DFT results

[r2SCAN+rVV10] chlorotrifluorosilane (SiClF3) in R3m, (0001) surface plane: surface energy σ = 0.11 J/m2
[r2SCAN] Ni4Al3Ge in Im-3m, spin-orbit: if heavy: electrical resistivity of a square nanowire 8 nm wide at 300 K (r2SCAN, with any SOC correction) = 21.9 uOhm cm
[r2SCAN] Ru3IrSb9Te3 in R3, temperature: 300, grain: 50: lattice thermal conductivity along the c axis at 300 K (BTE, r2SCAN) = 12.66 W/(m·K), κ_L/κ_L,bulk for a grain size of 50 nm (r2SCAN, 300 K) = 29 %
[HSE06] K4TeO5 in P-1: calculated E_g^dir = 3.74 eV
[r2SCAN+D4] ordered GeSe0.5S0.5 in P21/m: bulk modulus = 27 GPa
[PBEsol] La2Ge in I4/mmm, compare: elements: volume V from the PBE functional revised for solids (PBEsol) = 28.74 Å^3/atom, PBEsol formation enthalpy ΔH_f at 0 K = -0.626 eV per atom, maximum local magnetic moment (PBEsol) = 0.04 μB
[Boltzmann equation in PET-MAD, on a structure that the potential relaxed and DFT didn't] CdInPS in R3m, temperature: 300: proportion of lattice thermal conductivity due to interband phonon tunnelling at 300 K (Boltzmann transport, machine-learned interatomic potential) = 0.42 %, τ_4ph⁻¹/τ_tot⁻¹ for heat-carrying phonons at T = 300 K (machine-learned potential, Boltzmann equation) = 25.5 %, Λ_50 at 300 K (phonon BTE, MLIP) = 168.1 nm, aa component of the lattice thermal conductivity tensor at 300 K (phonon Boltzmann equation, ML interatomic potential) = 16.67 W/(m·K), phononic thermal conductivity κ_ph parallel to the crystallographic b axis at 300 K from the BTE with a machine learning potential (MLP) = 16.67 W/(m·K), c-axis lattice thermal conductivity at 300 K from the Boltzmann transport equation with a machine-learned potential = 16.45 W/(m·K)
[r2SCAN] HfSnO4 in Pc: G = 83 GPa, elastic modulus = 216 GPa
[r2SCAN+rVV10] Dy6MgSc2HfS14 in Pm: volume per atom = 20.9 Å^3/atom
[strained cells' levels (r2SCAN, without spin-orbit coupling)] Zn2BiSb3 in P41, temperature: 600, bands: hse06, carriers: electrons, doping: 19: electron deformation potential = 1.4 eV
[r2SCAN+U+rVV10] nickel dioxide (NiO2) in Pnnm: bulk modulus = 141 GPa
[HSE06] Rb4Zn9Sb14 in P23: net magnetic moment μ = 0.00 μ_B/atom